Computed values

Compound & System & Method & Remark & Result \\
\hline
low quartz (silicon dioxide) & As$_\text{Si}$–F$_\text{O}$, charge -1, spin 1/2, about C1 symmetry, nucleus: O with 2 Si at 1.60 to 1.61 Å, 3.45 Å from the atom with the most spin & r²SCAN on HSE06 geometries & this charge is never the stable one & ¹⁷O C$_{Q}$ -5.11 MHz; atomic spin population (Voronoi partitioning) 0.019 electrons \\
an O vacancy near the interface of Al2O3 on cation-terminated In0.5Ga0.5As(001) & 5.8 Å into the amorphous Al2O3 from interface 2, the lower cation-terminated (001) face of In0.5Ga0.5As against Al2O3, at a site bonded to 3 Al & HSE & one site in one model & net spin polarization N↑ − N↓ in charge state +1 1 μ_B; shortest Al–Al internuclear distance across the vacancy with defect charge q = +1 3.10 Å; largest Hirshfeld atomic magnetic moment, on Al, in charge state +1 0.34 μ_B \\
Ca-substituted Pbca ZrO$_{2}$ (antipolar orthorhombic), Ca/(all cations) = 3.12%, compensating O vacancy site fraction = 1.56% & film constrained in plane to the (001) net of the polar phase, biaxially strained by 0%, own lowest-energy orientation, alloy modeled by one Zr$_{31}$CaO$_{63}$ SQS & r²SCAN & not checked against measurements & pseudocubic lattice parameter, shortest axis 5.076 Å; intermediate edge length of the pseudocubic cell 5.106 Å; longest pseudocubic lattice constant 5.288 Å \\
a (001) superlattice of anatase TiO2 and HfO2 & 1 and 1 cation planes in turn, stress-free, space group C2, the ideal anatase cell's axes a ≤ b & PBEsol on r²SCAN+rVV10 geometries & not checked against measurements & average Born effective charge of O along the a axis -2.83 e; ⟨Z*$_{bb}$⟩ of O -2.83 e; average Born effective charge of O along the c axis -2.61 e \\
Ru(cyclo[CH2CHCHCHCHCH])(cymene) adsorbed on Ru(10-11) & cymene: p-cymene & rev-vdW-DF2 & this method missed its lab check & ΔE$_{f}$ (vs. Ru(s), CH$_{4}$(g), H$_{2}$(g)) 11.05 eV \\
the reaction CH3CH2CH2CH3* → CH3CH2CH2CH2* + H* on Ir(111) & - & harmonic transition-state theory on r²SCAN+rVV10//rev-vdW-DF2 & the same calculation in rev-vdW-DF2 missed its lab check on barriers & log₁₀ of the forward rate constant k$_{f}$ (s⁻¹) at 200 °C 7.6; log₁₀ of the forward rate constant k$_{f}$ (s⁻¹) at 300 °C 8.4; log₁₀ of the forward rate constant k$_{f}$ (s⁻¹) at 400 °C 8.9; log10 of the site-normalized backward rate constant in s⁻¹ at unit coverages, 300 °C 6.3; log10 of the reactive sticking coefficient at 300 °C -1.4 \\
aluminum nitride (AlN) & Ge$_\text{Al}$ center, charge 0, spin 1/2, about Cs symmetry, nucleus: Al with 4 N at 1.89 to 1.90 Å, 5.2 Å from the atom with the most spin & HSE & this charge is never the stable one; rough, as it's sensitive to the k-mesh; the isotropic part lacks core polarization & ²⁷Al isotropic hyperfine coupling constant 8.72 MHz; axial part b of the aluminum-27 hyperfine interaction (A∥ = A$_{iso}$ + 2b) 0.26 MHz \\
InGaZnO$_{4}$ with an amorphous structure & O atom (of a hydroxyl; neighbours Ga at 1.93 Å (which has 3 O), In at 2.62 Å (6 O); H at 0.992 Å; 0.99 Å from the defect) at interstitial H (charge -1; as a hydroxyl; nearest metals Ga at 2.2 Å, Zn at 2.3 Å, Ga at 2.7 Å, Ga at 2.7 Å and In at 3.0 Å) & HSE06 ΔSCF on r²SCAN geometries & a learned potential made the glass; metals trap two of the electrons, and in HSE06 such forms are almost never as stable as charge +1; without the cell's charged background, about 0.2 eV higher per unit of positive charge & oxygen 1s core-level binding energy minus its mean value in the film without defects 0.75 eV \\
Ti at the Σ7(321)[$\bar{1}$11] symmetric tilt GB in fcc Cu & substitutional solute on the Cu site, 1.05 atoms nm⁻² & r²SCAN & - & shortest Ti–Cu interatomic distance 2.53 Å; q$_{Bader}$(Ti solute) 1.44 e; additional expansion perpendicular to the boundary plane vs. the clean boundary 0.02 Å \\
gas-phase dissociation TeMe(CF3) → TeMe + CF3 & - & ωB97M-V//ωB97X-D3(BJ) & not checked against measurements & BDE at 0 K 2.27 eV \\
gas-phase reaction MoO2Cl2(NMe3) → MoO2Cl2 + NMe3 & - & ωB97M-V//PBE0-D3(BJ) & this method missed its lab check & BDE_298 85.2 kJ/mol; reaction Gibbs free energy at 298 K and 1 bar 32 kJ/mol; reaction Gibbs free energy at 500 K and 1 bar -4 kJ/mol; reaction Gibbs free energy at 700 K and 1 bar -40 kJ/mol \\
adlayer of dmap on Ni/Si-terminated NiSi(111) & 1.16 nm² cell, dmap: 1-dimethylamino-2-propoxide & RPBE//rev-vdW-DF2 & not checked against measurements & adlayer energy of formation normalised per adsorbate, 0.9 adsorbates per nm², reference gases CH$_{4}$, H$_{2}$O, NH$_{3}$ and H$_{2}$ 4.93 eV; adlayer energy of formation normalised per adsorbate, 1.7 adsorbates per nm², reference gases CH$_{4}$, H$_{2}$O, NH$_{3}$ and H$_{2}$ 5.10 eV; adlayer energy of formation normalised per adsorbate, 2.6 adsorbates per nm², reference gases CH$_{4}$, H$_{2}$O, NH$_{3}$ and H$_{2}$ 5.36 eV; adlayer energy of formation normalised per adsorbate, 3.5 adsorbates per nm², reference gases CH$_{4}$, H$_{2}$O, NH$_{3}$ and H$_{2}$ 5.60 eV; adlayer energy of formation normalised per adsorbate, 4.3 adsorbates per nm², reference gases CH$_{4}$, H$_{2}$O, NH$_{3}$ and H$_{2}$ 6.16 eV \\